Computed values

Calculations on tetragonal CuAlGeSe$_{4}$ in No. 82 with HSE06 + spin-orbit coupling yield a Seebeck coefficient S$_{a}$ of the undoped material at 900 K of -367 μV/K and an intrinsic Seebeck coefficient along the c axis at 900 K of -435 μV/K.
Calculations on hexagonal LaAuSn in No. 186 with DFT-r2SCAN yield a phonon contribution to the Helmholtz free energy (T = 50 K) of 16 meV/atom, a phonon contribution to the Helmholtz free energy (T = 100 K) of 7 meV/atom, a phonon contribution to the Helmholtz free energy (T = 200 K) of -25 meV/atom, a phonon contribution to the Helmholtz free energy (T = 298 K) of -69 meV/atom, a phonon contribution to the Helmholtz free energy (T = 600 K) of -248 meV/atom and a phonon contribution to the Helmholtz free energy (T = 1000 K) of -546 meV/atom.
With r2SCAN+rVV10 and r2SCAN, we obtain for cubic Ag$_{3}$NbS$_{4}$ in No. 215 (remark: signs depend on the cell's orientation) a piezoelectric strain constant d14 of -5.0 pC/N.
With DFT-r2SCAN, we obtain for monoclinic CaCuGe$_{2}$O$_{6}$ in No. 14 a mean onsite force constant of the calcium atoms of 104 N/m, a mean onsite force constant of the copper atoms of 209 N/m, a mean onsite force constant of the germanium atoms of 535 N/m and a mean onsite force constant of the oxygen atoms of 252 N/m.